First-principles data

Q: What does r²SCAN give for Sn$_{4}$Rh$_{2}$Pr (Pnma, no. 62)?
A: The electron occupation of the 5p subshell per tin atom is 2.5 and the barycentre of the filled part of the Sn 5p band referenced to the Fermi energy is -3.41 eV.